The Rb vacancy in rhombohedral RbDyO<sub>2</sub> in R-3m, #166 (under the most favorable growth conditions for the defect) was studied in r²SCAN with HSE06 band edges (remark: further charges may be stable), where its formation energy with the Fermi level at midgap equals -0.26 eV.
A native Hg interstitial in orthorhombic MgHg<sub>2</sub>S<sub>3</sub> in Cmc2<sub>1</sub>, #36 (under the most favorable growth conditions for the defect) was studied in r²SCAN+rVV10 with HSE06 band edges (remark: further charges may be stable), where its formation energy with the Fermi level at midgap equals 0.38 eV.
Within r²SCAN with HSE06 band edges, the Al vacancy in monoclinic GaAl<sub>2</sub>As<sub>3</sub> in Cc, #9 (4a site (0.5, 0.08, 0.5), most favorable growth conditions for the defect) (remark: further charges may be stable) is found to have a formation energy with the Fermi level at midgap of 2.56 eV.
Sc vacancy in BiScS3 in P21/m (in the growth that favours it most) was studied in r²SCAN+rVV10 with HSE06 band edges (remark: further charges may be stable), where its formation energy with the Fermi level at midgap equals 1.06 eV.
Al on the Be site in orthorhombic BeSnAsP in I2<sub>1</sub>2<sub>1</sub>2<sub>1</sub>, #24 (under the most favorable growth conditions for the defect) was studied in r²SCAN with HSE06 band edges, where its formation energy with the Fermi level at midgap equals 0.49 eV.
Within r²SCAN+rVV10 with HSE06 band edges, Sb on the Ge site in tetragonal AgCuCdGeSe<sub>4</sub> in I-4, #82 (under the most favorable growth conditions for the defect) is found to have a formation energy with the Fermi level at midgap of 0.88 eV.
Within r²SCAN with HSE06 band edges, C on O's site in Sc2TeO6 in P42/mnm (site 4f at 0.29 0.29 0, in the growth that favours it most) (remark: further charges may be stable) is found to have a formation energy with the Fermi level at midgap of 5.99 eV.
The O vacancy in monoclinic MgP<sub>2</sub>O<sub>6</sub> in C2/c, #15 (8f position, fractional coordinates 0.03, 0.38, 0.4, synthesis conditions most favouring the defect) was studied in r²SCAN with HSE06 band edges (remark: further charges may be stable), where its formation energy with the Fermi level at midgap equals 1.01 eV.
Al on the Zn site in orthorhombic ZnGa<sub>2</sub>O<sub>4</sub> in Imma, #74 (under the most favorable growth conditions for the defect) was studied in r²SCAN with HSE06 band edges, where its formation energy with the Fermi level at midgap equals -1.28 eV.
The Sn vacancy in inverse spinel Zn<sub>2</sub>SnO<sub>4</sub> in Imma, #74 (under the most favorable growth conditions for the defect) was studied in r²SCAN with HSE06 band edges (remark: further charges may be stable), where its formation energy with the Fermi level at midgap equals 6.16 eV.
A Zn-on-Pt antisite in monoclinic La<sub>2</sub>ZnPtO<sub>6</sub> in P2<sub>1</sub>/c, #14 (under the most favorable growth conditions for the defect) was studied in r²SCAN with HSE06 band edges (remark: further charges may be stable), where its formation energy with the Fermi level at midgap equals -0.02 eV.
The Ba vacancy in tetragonal BaZrN<sub>2</sub> in P4/nmm, #129 (under the most favorable growth conditions for the defect) was studied in r²SCAN with HSE06 band edges, where its formation energy with the Fermi level at midgap equals 3.08 eV.